Crystal  Symmetry  System  Method  Remark  Result
LiO$_{12}$P$_{3}$Sb$_{2}$  P2$_{1}$/c, No. 14  neutral Sb monovacancy, Sb-rich growth conditions  r2SCAN+rVV10  -  defect formation energy 3.87 eV
K2MnCl2F4  I4/mmm  -  r2SCAN+U+rVV10  the magnetic order is undecided  magnetic moment per atom 0.00 μB/atom
Hf$_{3}$N$_{8}$Sc$_{5}$  R-3m, No. 166  -  r2SCAN+rVV10  -  ρ 7.97 g/cm3; energy above the lowest-energy combination of other phases -7 meV per atom; E$_{coh}$ per atom 7.20 eV/atom; density of states at the Fermi level 0.20 per eV per atom
Al$_{2}$GeS  I-42d, No. 122  -  DFT-HSE06  -  formation enthalpy -0.48 eV/atom